First-principles data

Compound & System & Functional & Remark & Mo 3d5/2 binding energy (referenced to the Fermi level, calibrated to one measured line) [eV] & ΔEB(Mo 3d5/2) relative to the substrate line [eV] \\
\hline
clean Mo(110) surface & surface Mo atom (bonded to H and 10 Mo, and to Si of the adsorbate; level with the adsorbate-free surface's top heavy atom; one of 2 alike) beside reacted SiH2 (split into SiH (on Mo) and H (on Mo)), 0.89 nm⁻² coverage & RPBE ΔSCF on r2SCAN+rVV10 geometries & its lab check passed, but had no case like this; other products may be lower & 227.71 & -0.18 \\